First-principles data

formula & symmetry & theory & ⟨d⟩ from the Pt site to its 4 NNs [Å] \\
\hline
monoclinic Pt$_2$WTiSi$_2$ & P2$_1$/m & r2SCAN & 2.424 \\